First-principles data

hybrid DFT (HSE06) run on Hf₃Ru₂Cu (space group P4/mmm) (remark: without LO-TO splitting) finished: highest phonon wavenumber at q = 0 (without LO–TO splitting) = 216 cm-1
DD-r2SCANH run on In₂O₃ (space group R3̄), strained +1.5% in shear between [112̄0] and [11̄00] finished: calculated band gap = 3.70 eV [experiment: unstrained In2O3 (Ia-3): band gap 2.7 eV]
DFT (LDA) run on CuAu-ordered CuAlSe2 (space group P-4m2) finished: ΔH_f = -0.54 eV/atom
DFT (PBEsol) run on Pb₂FeWO₆ (space group Fm3̄m) finished: lowest optical phonon frequency at Γ (imaginary shown as negative) = -126.9 cm-1
DFT (PBEsol) run on WMn₂ (space group Fd3̄m) finished: volume per atom = 12.0 A^3/atom
DFT (r2SCAN) run on BeHg₃S₄ (space group P4̄3m) finished: ΔH_f = -0.44 eV/atom
hybrid DFT (HSE06) run on Ni₃Rh (space group Pm3̄m) finished: density of states within about 0.4 eV of the Fermi energy = 0.420 states/eV per atom, spin polarisation of the electronic states near the Fermi level = -55.45 %, largest on-site spin moment = 1.117 μ_B
DFT (LDA) run on CdMnTe2 (space group Pmm2) (remark: not the ground state) finished: largest on-site spin moment = 4.256 μ_B, hole effective mass (harmonic mean over directions) = 0.154 m₀